Calculations on B2PN in No. 122 with PBEsol yield a static relative permittivity of 9.1.

With r²SCAN, we obtain for K3RbBeAs2 in No. 160 a static relative permittivity of 7.9.

With PBEsol, we obtain for ScAsS2 in P1 (remark: doubtful) a static relative permittivity of 17.2.

Calculations on SrLaLiSSe2 in No. 63 with r²SCAN yield a static relative permittivity of 14.6.

With r²SCAN, we obtain for Cs2PdBr4 in I4/mmm (on the lattice of Rb2PdBr4) a static relative permittivity of 4.4.

With r²SCAN, we obtain for FrCu3S2 in P-3m1 a static relative permittivity of 6.5.

With PBEsol, we obtain for CsAuCdSe2 in No. 67 (-0.75% biaxial strain parallel to (001)) a static relative permittivity of 11.2.

Calculations on Ca3Hf2ZrN6 in C2/m with PBEsol (remark: doubtful) yield a static relative permittivity of 69.2.

With r²SCAN, we obtain for Cs2Cd2SSe2 in No. 12 a static relative permittivity of 10.4.

With PBEsol, we obtain for LiAgGa2Se3Te in No. 1 (at the lattice parameters of LiAgAl2Se3Te) (remark: doubtful) a static relative permittivity of 10.8.

With r²SCAN, we obtain for Fr2AgScBr2Cl4 in No. 139 a static relative permittivity of 9.6.

Calculations on CsNaSn2Cl6 in No. 146 with r²SCAN yield a static relative permittivity of 8.2.

Calculations on K2Na2SnO4 in No. 12 with r²SCAN yield a static relative permittivity of 8.2.

Calculations on MgZnS2 in No. 26 with PBEsol yield a static relative permittivity of 7.8.

With r²SCAN, we obtain for MgGa4P4S in No. 160 a static relative permittivity of 10.5.

Calculations on Fr2KInH2F4 in No. 139 with r²SCAN yield a static relative permittivity of 8.4.